InGaZnO4 in a low-density amorphous state at 5.24 g/cm³, In atom (neighbours O at 2.04, 2.09, 2.10, 2.11 and 2.26 Å; nearest metal Zn at 2.85 Å; 6.44 Å from the defect) at an O vacancy holding one H (charge 0; as H on metal; the missing O was bonded to 2 Ga and 2 Zn; nearest metals Ga at 1.7 Å, Zn at 2.5 Å, Ga at 2.9 Å, In at 3.3 Å and Zn at 3.5 Å) / LAK on r2SCAN geometries (remark: a learned potential made the glass; this form is never the stable one in HSE06) / s-orbital spin population in the atom's PAW sphere: 0.002 electrons / p component of the local spin magnetization in the PAW sphere: 0.002 electrons / d-projected spin population within the atomic PAW sphere: 0.001 electrons
a-Ga2O3, Ga atom (neighbours O at 1.85, 1.88, 1.92 and 2.22 Å; nearest metal Ga at 3.00 Å; 1.54 Å from the defect) with the most spin in its sphere at an O vacancy (charge +1; the missing O was bonded to 3 Ga; nearest metals Ga at 1.5 Å, Ga at 1.8 Å, Ga at 2.3 Å, Ga at 3.2 Å and Ga at 3.3 Å) / HSE06 on r2SCAN geometries (remark: a learned potential made the glass; this form is never the stable one in HSE06) / s-orbital spin population in the atom's PAW sphere: 0.061 electrons / p component of the local spin magnetization in the PAW sphere: 0.073 electrons / d-projected spin population within the atomic PAW sphere: 0.016 electrons
amorphous Ga-Zn mixed oxide with a molar Ga-to-Zn ratio of 5:1, Ga atom (neighbours O at 1.86, 1.86, 1.87 and 1.95 Å; nearest metal Ga at 3.05 Å; 4.72 Å from the defect) at an O vacancy (charge +1; the missing O was bonded to 2 Ga and 1 Zn; nearest metals Ga at 1.8 Å, Ga at 2.1 Å, Zn at 2.4 Å, Ga at 2.8 Å and Ga at 3.2 Å) / LAK on r2SCAN geometries (remark: a learned potential made the glass; this form is never the stable one in HSE06) / s-orbital spin population in the atom's PAW sphere: 0.010 electrons / p component of the local spin magnetization in the PAW sphere: 0.005 electrons / d-projected spin population within the atomic PAW sphere: 0.002 electrons
amorphous In-Ga mixed oxide with a molar In-to-Ga ratio of 1:2, O atom (neighbours Ga at 1.82 Å (which has 3 O), In at 2.13 Å (6 O), In at 2.13 Å (5 O); 2.86 Å from the defect) at an O vacancy (charge +1; the missing O was bonded to 2 In and 1 Ga; nearest metals Ga at 1.7 Å, In at 2.0 Å, In at 2.3 Å, Ga at 3.4 Å and Ga at 3.4 Å) / r2SCAN (remark: a learned potential made the glass; this form is never the stable one in HSE06) / s-orbital spin population in the atom's PAW sphere: 0.006 electrons / p component of the local spin magnetization in the PAW sphere: 0.057 electrons
amorphous In-Ga-Zn oxide (In:Ga:Zn = 1:2:1), O atom (neighbours Ga at 1.94 Å (which has 5 O), Ga at 1.97 Å (3 O), Zn at 1.99 Å (4 O), Zn at 2.15 Å (5 O); 2.97 Å from the defect) at an O vacancy (charge +1; the missing O was bonded to 1 In and 2 Ga; nearest metals Ga at 1.7 Å, In at 2.0 Å, Ga at 2.4 Å, Zn at 2.7 Å and Ga at 3.6 Å) / r2SCAN (remark: a learned potential made the glass; this form is never the stable one in HSE06) / s-orbital spin population in the atom's PAW sphere: 0.004 electrons / p component of the local spin magnetization in the PAW sphere: 0.049 electrons
amorphous Ga-Zn mixed oxide with a molar Ga-to-Zn ratio of 1:2, Zn atom (neighbours O at 1.88, 1.94, 1.97 and 2.01 Å; nearest metal Ga at 2.98 Å; 5.96 Å from the defect) at an O vacancy holding one H (charge 0; as H on metal; the missing O was bonded to 4 Zn; nearest metals Zn at 1.7 Å, Zn at 2.0 Å, Zn at 2.3 Å, Zn at 2.7 Å and Zn at 3.2 Å) / LAK on r2SCAN geometries (remark: a learned potential made the glass; it may ionize in a larger cell; this form is never the stable one in HSE06) / s-orbital spin population in the atom's PAW sphere: 0.003 electrons / p component of the local spin magnetization in the PAW sphere: 0.004 electrons / d-projected spin population within the atomic PAW sphere: 0.003 electrons
amorphous In-Ga mixed oxide with a molar In-to-Ga ratio of 2:1, O atom (neighbours In at 2.12 Å (which has 5 O), In at 2.19 Å (5 O), In at 2.27 Å (5 O), In at 2.45 Å (6 O); 3.26 Å from the defect) at an O vacancy (charge +1; the missing O was bonded to 4 In; nearest metals In at 2.1 Å, In at 2.2 Å, In at 2.3 Å, In at 2.7 Å and Ga at 3.6 Å) / LAK on r2SCAN geometries (remark: a learned potential made the glass; this form is never the stable one in HSE06) / s-orbital spin population in the atom's PAW sphere: 0.007 electrons / p component of the local spin magnetization in the PAW sphere: 0.073 electrons
amorphous In-Ga-Zn-O (In:Ga:Zn = 1:3:2), In atom (neighbours O at 2.08, 2.09, 2.16, 2.18 and 2.45 Å; nearest metal Ga at 3.08 Å; 5.64 Å from the defect) at an O vacancy (charge +1; the missing O was bonded to 1 In, 1 Ga and 1 Zn; nearest metals In at 2.3 Å, Zn at 2.3 Å, Ga at 2.6 Å, Zn at 3.2 Å and Ga at 3.6 Å) / LAK on r2SCAN geometries (remark: a learned potential made the glass; it may ionize in a larger cell; this form is never the stable one in HSE06) / s-orbital spin population in the atom's PAW sphere: 0.004 electrons / p component of the local spin magnetization in the PAW sphere: 0.000 electrons / d-projected spin population within the atomic PAW sphere: 0.000 electrons
amorphous Ga-Zn mixed oxide with a molar Ga-to-Zn ratio of 1:5, Zn atom (neighbours O at 1.94, 1.94 and 2.00 Å; nearest metal Ga at 2.96 Å; 1.93 Å from the defect) at an O vacancy (charge +1; the missing O was bonded to 1 Ga and 2 Zn; nearest metals Ga at 1.8 Å, Zn at 1.9 Å, Zn at 2.6 Å, Zn at 2.8 Å and Zn at 2.9 Å) / LAK on r2SCAN geometries (remark: a learned potential made the glass; this form is never the stable one in HSE06) / s-orbital spin population in the atom's PAW sphere: 0.015 electrons / p component of the local spin magnetization in the PAW sphere: 0.029 electrons / d-projected spin population within the atomic PAW sphere: 0.015 electrons
amorphous Ga-Zn mixed oxide with a molar Ga-to-Zn ratio of 2:1, Ga atom (neighbours O at 1.78, 1.82, 1.89 and 2.00 Å; nearest metal Ga at 2.75 Å; 2.42 Å from the defect) at an O vacancy (charge +1; the missing O was bonded to 2 Ga and 1 Zn; nearest metals Ga at 1.5 Å, Zn at 2.3 Å, Ga at 2.4 Å, Ga at 3.0 Å and Ga at 3.1 Å) / HSE06 on r2SCAN geometries (remark: a learned potential made the glass; this form is never the stable one in HSE06) / s-orbital spin population in the atom's PAW sphere: 0.002 electrons / p component of the local spin magnetization in the PAW sphere: 0.011 electrons / d-projected spin population within the atomic PAW sphere: 0.008 electrons
amorphous In-Ga-Zn oxide (In:Ga:Zn = 1:3:6), Ga atom (neighbours O at 1.82, 1.83, 1.87 and 1.87 Å; nearest metal Ga at 2.95 Å; 2.91 Å from the defect) at interstitial H (charge 0; as H on metal; nearest metals Zn at 1.8 Å, Zn at 1.8 Å, Ga at 2.9 Å, Ga at 2.9 Å and Zn at 3.2 Å) / HSE06 on r2SCAN geometries (remark: a learned potential made the glass; the structure isn't a minimum in HSE06; this form is never the stable one in HSE06) / s-orbital spin population in the atom's PAW sphere: -0.001 electrons / p component of the local spin magnetization in the PAW sphere: -0.002 electrons / d-projected spin population within the atomic PAW sphere: -0.001 electrons
amorphous Ga-Zn oxide (Ga:Zn = 1:1), Zn atom (neighbours O at 1.94, 2.00, 2.02 and 2.03 Å; nearest metal Zn at 2.78 Å; 4.99 Å from the defect) at an O vacancy holding one H (charge 0; as H on metal; the missing O was bonded to 1 Ga and 3 Zn; nearest metals Ga at 1.9 Å, Zn at 2.4 Å, Zn at 2.6 Å, Ga at 2.8 Å and Zn at 2.9 Å) / r2SCAN (remark: a learned potential made the glass; this form is never the stable one in HSE06) / s-orbital spin population in the atom's PAW sphere: -0.002 electrons / p component of the local spin magnetization in the PAW sphere: 0.003 electrons / d-projected spin population within the atomic PAW sphere: 0.011 electrons